Calculated properties

Within PBE0-D3(BJ), the gas-phase reaction TiEt4 + H2S → TiEt3(SH) + C2H6 (remark: not checked against measurements; the barrier from the reactants' complex may be much higher) is found to have a ΔH^‡ at 298 K for one step, referenced to isolated reactants of 12.1 kJ mol⁻¹. Within r2SCAN+rVV10, an unsupported 6-cation-layer Hf<sub>0.5</sub>Zr<sub>0.5</sub>O<sub>2</sub> (100) slab cleaved from the centrosymmetric orthorhombic Pbcn phase (orientation referred to a 4.9 Å × 5.7 Å × 5.2 Å cell, cation planes alternately Hf and Zr, 1 surface O per 30 Å² on each face replaced with 2 F apiece) (remark: not checked against measurements) is found to have a bulk-referenced out-of-plane strain between cation planes 1 and 2 (labeled from the surface, two-face average) of -0.1 %, a bulk-referenced out-of-plane strain between cation planes 2 and 3 (labeled from the surface, two-face average) of 0.2 % and a bulk-referenced out-of-plane strain between cation planes 3 and 4 (labeled from the surface, two-face average) of -0.2 %. Within LAK on r2SCAN geometries, an O atom (bonded to 2 In and 2 Zn at 1.97 to 2.25 Å) (the higher in coupling of 2 such) in amorphous In-Zn oxide (In:Zn = 1:2) (defect-free, quenched sample 4) (remark: such values missed their lab check; a learned potential made the glass) is found to have a ¹⁷O quadrupolar coupling constant C_Q of -3.01 MHz. Mo(acac)3 on the Si-covered Mo(110) surface (Si coverage 11.4 nm⁻²) (1.75 nm² cell, acac: acetylacetonate) was studied in optB88-vdW//rev-vdW-DF2 (remark: the same calculation in rev-vdW-DF2 missed its lab check on clean surfaces), where its ΔE<sub>ads</sub> (negative for stable adsorption) equals -1.78 eV. Cobalt at an interstitial site (Co<sub>i</sub>) in inverse spinel Zn<sub>2</sub>SnO<sub>4</sub> (space group P4<sub>1</sub>22) was studied in DFT-r2SCAN (remark: the guest may have taken a host atom's site), where its Co–O nearest-neighbour bond length for charge +4 equals 1.87 Å, its Co–O nearest-neighbour bond length for charge +3 equals 1.91 Å and its Co–O nearest-neighbour bond length for charge +2 equals 2.05 Å. Within LC-ωPBE-D3(BJ)/SMD//B3LYP-D4, the aqueous cleavage of the Ge-Ge bond of GeH3-GeH3 (a cluster model of germanium) by NH2O⁻ (3 further explicit waters, etchant at 1 mol/L, direct path with no adduct) (remark: this method missed its lab check; the change with temperature is unreliable; ωB97M-V's barriers for Ge and SiGe are far above those from measured etch rates) is found to have a log10 of the reaction rate per bond in 1/s from the Eyring equation at 80 °C with 1 M etchant of -7.1. A C atom (in C9H24HfN3; bonded to 3 H and N; C-N 1.47 Å) of reacted Hf(NEtMe)4 (split into C9H24HfN3 (on Al and N) and C3H8N (on Al)) on bare AlN(10-10) (coverage 0.59 per nm²) was studied in r2SCAN+rVV10 (remark: other products may be lower), where its minimum C–H bond length equals 1.08 Å, its maximum C–H bond length equals 1.10 Å and its vertical distance above the highest heavy atom of the adsorbate-free surface equals 2.7 Å. Within r2SCAN+rVV10 + spin-orbit coupling, Cr adsorbed on free-standing monolayer 1T-HfS<sub>2</sub> (remark: depends on the cell's size; such values missed their lab check) is found to have an ε(-1/-2) − E<sub>v</sub> of 2.04 eV, an E<sub>c</sub> − ε(-1/-2) of -0.48 eV and an absolute (-1/-2) transition level (vacuum level = 0) of -4.60 eV. Within DFT-r2SCAN, niobium diffusing by the vacancy mechanism in Mo<sub>3</sub>Si (space group Pm-3n) (substituting for Mo, as a complex with a vacant Mo site) (remark: not checked against measurements; activation energies built on it missed their lab check) is found to have an activation energy for migration in the [100] direction of 3.42 eV, an E<sub>m</sub> (3D), upper bound of 3.53 eV and a maximum saddle-point energy of the dopant-moving jumps, with the lowest dopant–vacancy pair as zero of 0.79 eV. An O atom (bonded to 4 In at 2.02 to 2.24 Å) in amorphous In-Ga mixed oxide with a molar In-to-Ga ratio of 3:1 (quenched sample no. 6, free of defects) was studied in r2SCAN with semicore states (remark: such values missed their lab check; a learned potential made the glass), where its ¹⁷O quadrupolar coupling constant C_Q equals -2.33 MHz. The band of the antisymmetric C-H stretch of CH2 bonded to N and Ru (one mode per cell) at the reacting site after the step NMe2* → MeN=CH2* + H* (earlier: NMe2 is adsorbed alone) on bare Ru(0001) surface (1.0 nm² supercell) was studied in DFT-PBEsol (remark: the product may have lower forms), where its mean bond length ⟨r⟩ of the stretching bonds equals 1.110 Å. fluorinated anatase TiO<sub>2</sub>(101) with 5.2 terminal and 5.2 bridging F per nm², after replacement of 2.6 O per nm² by 2 F each (surface unit cell of 1.16 nm²) was studied in r2SCAN+rVV10 (remark: a rebuilt layer, which a real surface needn't reach), where its mean Bader charge before modification of surface Ti bonded to 1 F of the added atoms equals 2.40 e, its avg. Bader partial charge, surface Ti carrying 1 added F, after modification equals 2.41 e, its mean back-bond length before the modification step for surface titanium that takes up 1 added F (only bonds to fluorine and oxygen that remain intact) equals 1.962 Å and its average length of intact back bonds to F and O after modification, for surface Ti bonded to 1 added F equals 1.928 Å. the reaction Ti(CH3)2Cp2(g) + 1/3 Si3H8(g) → TiSi(s) + 16/7 CpH(g) + 4/3 H2(g) + 4/7 CH4(g) was studied in ωB97M-V with measured sublimation enthalpies and rev-vdW-DF2's formation energy of the solid (remark: this method missed its lab check), where its enthalpy change of the reaction at 298 K equals -0.12 eV. The reaction 1/2 Cl2(g) → Cl(surface) on clean Ta(110) surface after uptake of 9.8 Cl atoms/nm² (surface unit cell of 0.92 nm²) was studied in rev-vdW-DF2//r2SCAN+rVV10 (remark: r2SCAN+rVV10 missed its lab check), where its mean energy change of the reaction on going from zero to this coverage equals -3.05 eV and its mean differential reaction energy over the coverage step from 6.5 per nm² to this coverage equals -2.60 eV. B on Si's site next to Si on N's site in β-Si3N4 (space group P63/m) (charge +1, spin 1/2, on the N site with 3 Si at a mean 1.73 Å, about C1 symmetry, nucleus: Si with 3 N at 1.70 to 1.73 Å and 1 Si at 2.21 Å, 2.21 Å from the atom with the most spin) was studied in DFT-HSE06, where its Voronoi atomic spin population ρ equals 0.026 electrons, its net s-electron spin within the atom's projector augmented-wave sphere equals 0.003 electrons, its p-projected spin magnetization within the atom's PAW sphere equals 0.008 electrons and its atomic d spin population ρ<sub>d</sub> (PAW sphere) equals 0.003 electrons. Within DD-r2SCAN, the gallium-copper pair (Ga<sub>As</sub>–Cu<sub>Ga</sub>) in zinc-blende GaAs (space group F-43m) (ground-state configuration in each charge state) (remark: the spin is unsure) is found to have a lowest eigenvalue of the elastic dipole tensor in charge state 0 (positive for lattice expansion) of -6.7 eV, a median of the three elastic dipole tensor eigenvalues for the defect with charge 0 (positive when the crystal tends to expand) of -0.9 eV and a highest principal component of the elastic dipole tensor, P<sub>max</sub> (charge state 0, positive for expansion of the host) of 7.7 eV. Within HISS, defect complex of an oxygen vacancy and an added nitrogen atom near the a-HfO<sub>2</sub>/a-InGaZn<sub>4</sub>O<sub>7</sub> heterointerface (depth in a-InGaZn<sub>4</sub>O<sub>7</sub> = 0.9 Å, relative to interface 2) (remark: one site in one model; a nearby site is lower; a lower state of another sort isn't counted; a lower structure may be missing; includes a wider rearrangement of the stack; not checked against measurements) is found to have an energy gain on capture of a free N atom (positive if bound), Fermi level at the a-InGaZn<sub>4</sub>O<sub>7</sub> valence band maximum of 12.17 eV. Within DFT-PBEsol, the band of the bend of OH bonded to Hf (one mode per cell) at the reacting site after the step O-HfCl(OH)2* + H2O → O-Hf(OH)3* + HCl (earlier: HfCl4 binds at O-H and loses Cl as HCl, then H2O replaces the grafted group's Cl with OH, releasing HCl (twice)) on α-cristobalite SiO<sub>2</sub>(101) slab bearing 4.9 single silanols (≡Si-OH) per square nanometer of surface (1.6 nm² supercell) (remark: not checked against measurements; the product may have lower forms; less sure, as it couples to atoms that were held) is found to have an out-of-plane IR intensity per cell of 12 km/mol. A Ga atom (bonded to 4 O; 3.99 Å from the defect) at an O vacancy with one H 2.8 Å away (charge -1; as H on metal; the missing O was bonded to 2 Ga and 2 Zn; the metals nearest to the vacant site are Ga at 1.5 Å, Ga at 1.6 Å, Zn at 2.5 Å, Zn at 2.8 Å and Ga at 3.6 Å) in amorphous InGaZnO4 of low density (5.24 g/cm³) was studied in DFT-r2SCAN (remark: not checked against measurements; a learned potential made the glass; metals trap two of the electrons, and in HSE06 such forms are almost never as stable as charge +1; without the cell's charged background, about 0.2 eV higher per unit of positive charge; with the core hole its sign may differ), where its Ga 1s binding energy shift without final-state effects, relative to the Ga average in the defect-free film equals -0.01 eV and its initial-state chemical shift of the Ga 1s XPS binding energy from the same atom's defect-free value equals -0.08 eV. Within r2SCAN ΔSCF on r2SCAN+rVV10 geometries, a C atom (in C4F5; bonded to 2 F and C; C-F 1.31 Å, C-C 1.33 Å) of reacted hexafluorobutadiene (split into C4F5 (on Si) and F (on Si)) on Si(100)-(2×1) with the dangling bond of every dimer atom saturated by one F (surface coverage 0.85 nm⁻²) (remark: its lab check passed, but had no case like this; other products may be lower) is found to have a C 1s core ionization energy (relative to the vacuum level of the surface with no adsorbate, calibrated using one experimental peak) of 294.87 eV. gaseous LaCl2(NHMe) (name: dichloro(methylamido)lanthanum) was studied in G0W0@ωB97X-D3(BJ)//ωB97X-D3(BJ) (remark: not checked against measurements), where its binding energy of occupied level 1 counted down from the HOMO, degenerate levels counted once equals 9.1 eV, its binding energy of occupied level 2 counted down from the HOMO, degenerate levels counted once equals 10.7 eV, its binding energy of occupied level 3 counted down from the HOMO, degenerate levels counted once equals 11.0 eV, its binding energy of occupied level 4 counted down from the HOMO, degenerate levels counted once equals 11.2 eV, its binding energy of occupied level 5 counted down from the HOMO, degenerate levels counted once equals 11.3 eV and its binding energy of occupied level 6 counted down from the HOMO, degenerate levels counted once equals 11.8 eV. Within PBEsol ΔSCF on HSE06 geometries, an O atom (bonded to 1 Ga at 1.86 Å, 1 Hf at 2.08 Å and 1 In at 2.12 Å; 2.1 Å from the defect's centre; 1.8 Å into the amorphous InGa3Zn2O8 from the interface) at a Ga vacancy with added 3 H (charge +3; spin moment 1 μB; 2.4 Å into the amorphous InGa3Zn2O8 from the interface) in a stack of amorphous HfO2 on amorphous InGa3Zn2O8 (remark: atoms' shifts narrowly missed their lab check; one small model of the interface; includes a wider rearrangement of the stack; an unsure alignment; atoms move off their sites) is found to have an initial-state O 1s CLS vs. the mean line of the defect-free a-InGa<sub>3</sub>Zn<sub>2</sub>O<sub>8</sub> interior of 0.63 eV and a core-hole screening part of the oxygen 1s XPS peak shift from the mean position inside the defect-free amorphous InGa<sub>3</sub>Zn<sub>2</sub>O<sub>8</sub> layer of 0.01 eV. Within rev-vdW-DF2 on r2SCAN+rVV10 geometries, the reaction Al-O + H2 → Al-H + H-O of one molecule with one Al-O bond in non-crystalline LaAlO<sub>3</sub> (for a representative 1.76 Å bond between the Al under attack (bound to 4 O) and the leaving-group O (bound to 2 Al and 1 La, at 113° and 125° to the bond)) (remark: the same calculation in r2SCAN+rVV10 missed its lab check on reaction energies; a learned potential made the glass; other bonds change too; the search is unsure in glasses with a metal; the attacked bond doesn't fully break) is found to have a ΔE<sub>rxn</sub> (vs. free molecule + empty glass, negative = favourable) of 1.65 eV. Within BEEF-vdW on rev-vdW-DF2 geometries, an ordered monolayer of the carboxylic acid C12H25NO2 (R-COOH → RCOO* + ½ H2, R = 11-aminoundecyl) on pristine Ir(111) (remark: not checked against measurements; a thicker slab probably binds a little more strongly; a small difference, which magnifies errors) is found to have a reaction energy per additional molecule as coverage goes from 3.93 to 4.49 nm⁻² (negative if favourable) of -0.9 eV and a reaction energy per additional molecule as coverage goes from 4.49 to 5.24 nm⁻² (negative if favourable) of 0.3 eV. Within HSE06 on r2SCAN geometries, an In atom (bonded to 5 O; 3.82 Å from the defect) at an O vacancy holding one H (charge +1; as H on metal; the missing O was bonded to 3 In and 1 Ga; nearest metals Ga at 1.9 Å, In at 2.1 Å, In at 2.3 Å, In at 2.7 Å and In at 3.6 Å) in amorphous In-Ga mixed oxide with a molar In-to-Ga ratio of 1:2 (remark: such values missed their lab check, which had only other elements; a learned potential made the glass) is found to have an indium-115 quadrupolar coupling C_Q of -67 MHz. Within harmonic transition-state theory on RPBE//rev-vdW-DF2, the reaction Rh(C2H4)2(Cp)* → Rh(C2H4)(Cp)* + C2H4* on Rh(111) precovered with 12.7 H per nm² (1.57 nm² surface supercell) (remark: any barrier to entering the layer is left out; only an estimate, as no saddle converged; may be too fast, as any rise to the separated fragments isn't counted) is found to have a log₁₀ of the reaction probability per gas-surface collision at 300 °C, without blocking by the layer of -16.1. Within ωB97X-D3(BJ), the formation of Re(N(CH<sub>3</sub>)<sub>2</sub>)Cl<sub>4</sub> and SiH<sub>3</sub>Cl from ReCl<sub>5</sub> and SiH<sub>3</sub>N(CH<sub>3</sub>)<sub>2</sub> by gas-phase ligand exchange is found to have a newly formed Re–N bond distance in product 1 of 1.83 Å, a Mayer bond order of the new Re-N bond in the first product of 1.44, a net atomic charge of Re in the first product by Hirshfeld partitioning of 0.49 e, a r_Si–Cl (new bond in product 2) of 2.05 Å, a second-product Mayer bond order for the newly created Si–Cl bond of 1.13 and a q(Si) (Hirshfeld, second product) of 0.34 e. C on O's site next to Ge on Zr's site in monoclinic ZrO2 (space group P21/c) (charge -1, spin 1/2, on the O site with 4 Zr at a mean 2.21 Å, about C1 symmetry, nucleus: Ge with 3 O at 1.81 to 1.87 Å and 1 C at 1.91 Å, part of the defect, 1.91 Å from the atom with the most spin) was studied in PBEsol on HSE06 geometries (remark: this charge is never the stable one), where its e²qQ/h of ⁷³Ge equals 70.9 MHz and its Voronoi atomic spin population ρ equals -0.002 electrons. Within r2SCAN on HSE06 geometries, C on O's site next to Sn on Hf's site in monoclinic HfO2 (space group P21/c) (charge +1, spin 1/2, on the O site with 3 Hf at a mean 2.08 Å, about C1 symmetry, nucleus: O with 3 Hf at 2.10 to 2.16 Å, 2.72 Å from the atom with the most spin) (remark: this charge is never the stable one) is found to have a quadrupolar coupling constant χ of oxygen-17 of 1.14 MHz and a Voronoi atomic spin population ρ of 0.037 electrons. Within DFT-r2SCAN, an O atom (bonded to 2 In and 1 Ga; 3.06 Å from the defect) at interstitial H (charge -1; as H on metal; nearest metals Zn at 1.7 Å, In at 1.8 Å, Ga at 2.8 Å, Ga at 2.9 Å and Ga at 3.4 Å) in a-In–Ga–Zn–O with cation ratio In:Ga:Zn = 1:4:1 (remark: such values missed their lab check; a learned potential made the glass; usually not the lowest form at this charge) is found to have a ¹⁷O quadrupolar coupling constant C_Q of 6.02 MHz and an EFG asymmetry parameter η of 0.40. Within PBEsol on r2SCAN+rVV10 geometries, a zero-bias junction of w-Al<sub>0.67</sub>Sc<sub>0.33</sub>N(0001) with Ti-terminated TiN(111) on both sides (8 cation planes thick, ordered alloy with zigzag chains of the rarer cation, rock-salt TiN strained to fit the film, single domain, with Si in place of all the outermost cations at its top interface) (remark: not checked against measurements; the electrode is strained by up to 5.6%; an interface reacted; carriers spilled into the film in r2SCAN+rVV10, so barriers and fields reflect a pinned band edge, not the interface; such voltages were far off in lab checks, mostly with the wrong sign) is found to have a (φ<sub>n</sub>^top − φ<sub>n</sub>^bottom)/e at zero displacement field of -0.44 V. Cadmium diffusing by the vacancy mechanism in NbAl<sub>3</sub> (space group I4/mmm) (substituting for Al, as a complex with a vacant Al site) was studied in DFT-r2SCAN (remark: this method missed its lab check), where its Q at fixed vacancy concentration equals 1.10 eV.